Compound  Symmetry  Case  Functional  Remark  Result
cubic Hf3TaN  #221  -  MACE-MPA-0 (machine-learned potential)  -  longitudinal sound velocity vl (polycrystalline) 4.306 km/s; speed of sound (shear waves, polycrystal) 2.120 km/s; elastic-constant Debye temperature TD 273.5 K
ZrAgGa2  P4/mmm  -  vdW-DF-cx  -  density of states N(E) averaged over approximately EF ± 0.2 eV 0.361 states/eV per atom; average vF 6.199 10⁵ m/s
monoclinic AlGa2AsO7  #8  -  HSE  -  calculated band gap 5.1 eV
cubic Co2Si  #225  on the lattice of Ir2Si  MACE-MPA-0 (machine-learned potential)  without LO-TO splitting  highest-frequency Γ mode without LO–TO splitting 246 cm⁻¹
rhombohedral RbLaIn2Cl6  #146  +1.6% biaxial strain in the (10-10) plane  r2SCANh  -  calculated band gap 4.5 eV
triclinic Ag2GaBTe3Se  #1  -  optB88-vdW  doubtful: it includes the strain energy of another functional's geometry  E_form -0.1 eV/atom
In3PSb2  P3m1  -  r²SCAN  metallic, and in good metals electrons carry most of the heat; the lattice part leaves out scattering by electrons, so may be too high  lowest optical-branch frequency at the BZ center (negative for an imaginary mode) 32.11 cm⁻¹; directionally averaged lattice thermal conductivity κL at 300 K 10.53 W/(m K); κ_lat ⊥ c at 300 K 10.76 W/(m K); c-axis lattice thermal conductivity at 300 K 10.09 W/(m K); direction-averaged lattice contribution to the thermal conductivity at 300 K with every element isotopically pure 10.59 W/(m K)
monoclinic PdGeS4  #10  at 2 GPa  r2SCAN+rVV10  -  V/N 19 Å^3/atom
tetragonal Ti5HfSb2  #115  -  PET-OMat-S (machine-learned potential)  without LO-TO splitting  highest-frequency Γ mode without LO–TO splitting 280 cm⁻¹
triclinic Tl3Ga3SeS2Te3  #1  -  r2SCAN+D3(BJ)  without LO-TO splitting  highest-frequency Γ mode without LO–TO splitting 343 cm⁻¹
hexagonal WPt5  #189  at 6 GPa  GGA-PBEsol  without LO-TO splitting  highest-frequency Γ mode without LO–TO splitting 198 cm⁻¹
monoclinic Mg2CdZnSe2S2  #5  -  GGA-PBEsol  -  V/N 24 Å^3/atom
tetragonal CsRb2ReO4  #82  +2.4% biaxial strain in the (001) plane, other dimensions held  GGA-PBEsol  -  total (electronic + ionic) dielectric constant 11
rhombohedral SrPbF6  #148  on the lattice of SrSnF6  r²SCAN  without LO-TO splitting  highest-frequency Γ mode without LO–TO splitting 554 cm⁻¹
rhombohedral CaHfO3  #167  -  GGA-PBEsol  -  calculated lowest direct bandgap 4.216 eV
tetragonal RhPt2Mg3  #123  -  GGA-PBEsol  -  V/N 15 Å^3/atom
triclinic HfTiTa8Mo2  #2  -  PET-MAD-S 1.6 (machine-learned potential)  -  VRH shear modulus G 52.69 GPa; polycrystalline Young's modulus (Hill) 141.0 GPa; maximum phonon frequency at Γ (simulation cell) 212.2 cm⁻¹; TiTa4Mo–HfTa4Mo mixing energy (C2/m endmembers as reference) 4.424 meV per atom; ν (Hill average) 0.338; longitudinal sound velocity vl (polycrystalline) 3.868 km/s
trigonal YScAu2Ge2  #156  -  PET-OMat-S (machine-learned potential)  without LO-TO splitting  highest-frequency Γ mode without LO–TO splitting 221 cm⁻¹
tetragonal CaBeSi2As4  #82  -  GGA-PBEsol  -  E_form -0.2 eV/atom
tetragonal KNaCdSnS4  #82  -  LDA  doubtful: it relaxed to a cell whose proportions differ from the given one's by over 8%  CBM effective mass 0.26 m0
TaNb5Ru2  I4/mmm  -  r2SCAN+SOC  -  E_form -0.2 eV/atom
tetragonal In2SbBi  #122  -  PET-MAD-S 1.6+D3(BJ) (machine-learned potential)  -  V/N 36 Å^3/atom
monoclinic Cs4MoWO4S4  #5  -  GGA-PBEsol  -  calculated band gap 2.4 eV
HgZnSSe  R3m  -1% biaxial strain in the (0001) plane  optPBE-vdW  -  strain energy 1.450 meV per atom; average in-plane stress (tensile positive) -0.842 GPa
monoclinic W4Se5STe2  #8  -  rVV10  -  V/N 22 Å^3/atom
tetragonal Sn3Si7  #119  -  HSE  without LO-TO splitting  highest-frequency Γ mode without LO–TO splitting 477 cm⁻¹
tetragonal Rb2TaSCl5  #107  -  GGA-PBEsol  -  E_form -1.7 eV/atom
Fe7Ga  I4/mmm  +1.5% biaxial strain in the (110) plane  GGA-PBEsol  -  total magnetic moment per atom 1.9 μB per atom
monoclinic CuAg4Sn  #12  -  GGA-PBEsol  -  E_form 0.0 eV/atom
PtIn2  Fm-3m  +1.5% shear strain between [110] and [001]  GGA-PBEsol  -  calculated band gap 0.0 eV
rhombohedral SrAuH3  #160  -  LDA  doubtful: it relaxed to a cell whose proportions differ from the given one's by over 8%  E_form -0.5 eV/atom
InBiO2  P63/mmc  -2.4% biaxial strain in the (11-20) plane  HSE  -  density of states N(E) averaged over approximately EF ± 0.2 eV 0.130 states/eV per atom; average in-plane stress (tensile positive) -6.304 GPa